compound & symmetry & system & method & remark & direction-averaged hole mass m_h (harmonic mean) [m_e] \\
\hline
NbTaLa2O8 & C2 & biaxially strained by -1.6% in the (100) plane & TASK & doubtful & 2.155 \\
AtIBr2 & Cmc21 & - & r2SCAN+D3(BJ) & - & 1.658 \\